We ran r²SCAN on BiVSe4 (bismuth vanadium selenide) (space group No. 187) (remark: doubtful: it includes the strain energy of another functional's geometry) and found that its formation energy per atom is -0.3 eV/atom.